HSEsol gives a (100)-oriented orthorhombic LaCo$_{2}$AsN surface (space group #63) (7.5 Å thick) (remark: doubtful: this k-mesh is coarse for a metal) a work function φ of 3.64 eV. HSE06 gives the (10-10) surface of Ta2AgAl3 (space group P63/mmc) (9.0 Å film) a work function φ of 4.29 eV. HSE06 predicts that a (110)-oriented orthorhombic LaAuIn surface (space group #62) (8.1 Å thick) has a work function φ of 3.27 eV. MS1 gives a (10$\bar{1}$0)-oriented trigonal Mg$_{4}$Pd$_{2}$Ag$_{3}$ surface (space group #164) (15.6 Å thick) a work function φ of 4.02 eV. HSE06 gives a (100)-oriented tetragonal LaMnRuP$_{2}$ surface (space group #119) (4.0 Å thick) (remark: doubtful) a work function φ of 3.83 eV. HSE06 predicts that a (010)-oriented orthorhombic Ru$_{2}$PtCuAl$_{2}$ surface (space group #65) (12.6 Å thick) has a work function φ of 5.03 eV. r²SCAN gives a (001)-oriented tetragonal RuGeSi surface (space group #129) (5.4 Å thick) a work function φ of 4.95 eV. HSEsol predicts that a (101) surface slab of NbRh (around 11 Å in thickness) has a work function φ of 4.40 eV. rMS-RPBEl gives the (110) surface of MgZrAg (space group P4/nmm) (11.6 Å film) a work function φ of 3.79 eV. r²SCAN+rVV10 predicts that a (101)-oriented tetragonal Co$_{5}$CuGa$_{4}$ surface (space group #123) (11.1 Å thick) has a work function φ of 4.28 eV. r²SCAN+SOC predicts that a (11$\bar{2}$0)-oriented hexagonal V$_{2}$IrC surface (space group #194) (7.1 Å thick) has a work function φ of 4.24 eV. SOGGA gives a (0001)-oriented hexagonal Pd$_{3}$Ag surface (space group #194) (6.9 Å thick) a work function φ of 5.21 eV.